First-principles data

| compound | symmetry | system | method | remark | result |
|---|---|---|---|---|---|
| Ru3RhPt2 | P3m1 | (11-20) surface, 6.8 Å film | HSE03 | doubtful: it includes the strain energy of another functional's geometry | surface energy 2.86 J m-2 |
| CoAuCu4Sn6 | C2/m | - | SG4 | - | average DOS within approximately ±0.4 eV of the Fermi level 0.413 states/eV per atom |
| tetragonal ordered PbSe<sub>0.5</sub>Te<sub>0.5</sub> | I4<sub>1</sub>/amd, no. 141 | - | r2SCAN | - | a-axis lattice constant 6.377 angstrom; lattice constant c 12.70 angstrom |
| YWN3 | C2/m | (010) surface, 3.6 Å film | PBEsol | - | EA 4.38 eV |
| tetragonal ordered ScHf<sub>0.5</sub>Zr<sub>2</sub>Ti<sub>0.5</sub> | P4/mmm, no. 123 | neutral titanium-on-scandium antisite (next to 4 Hf and 8 Zr), 32-atom supercell, elemental reference states | SevenNet-0 (machine-learned potential) | - | formation energy 0.24 eV |
| trigonal TiTaNbC<sub>3</sub> | P3m1, no. 156 | neutral vacancy on the tantalum sublattice (site 1 of 2), periodic cell with 48 atoms | r2SCAN | - | average outward movement of the atoms coordinating the defect site 0.059 angstrom; maximum host-atom displacement 0.079 angstrom |
| Ti3AlN | Cmcm | - | SevenNet-0 (machine-learned potential) | - | average volume per atom 14.2 Å³/atom |
| monoclinic MoIr<sub>5</sub> | C2/m, no. 12 | (010) surface plane, 3.8 Å thin film | r2SCAN | - | calculated band gap 0.00 eV |
| rhombohedral Cd<sub>3</sub>PbTa<sub>4</sub>O<sub>14</sub> | R-3m, no. 166 | - | PBEsol | - | E<sub>form</sub> -2.33 eV atom⁻¹ |
| orthorhombic Sr<sub>2</sub>CdAsSb | Cmc2<sub>1</sub>, no. 36 | selenium-on-antimony substitution, 1 of 6 replaced | LAK | doubtful: it includes the strain energy of another functional's geometry | substitution energy E<sub>sub</sub> -0.75 eV |
| monoclinic LaAuO<sub>3</sub> | P2<sub>1</sub>/m, no. 11 | (100) surface plane, 3.8 Å thin film | HSEsol | - | calculated band gap 3.31 eV |
| orthorhombic ordered Mg<sub>0.875</sub>Zn<sub>0.125</sub>Se<sub>0.125</sub>Te<sub>0.875</sub> | Pmm2, no. 25 | - | HSE06 | - | θ<sub>D</sub>^el 205.3 K |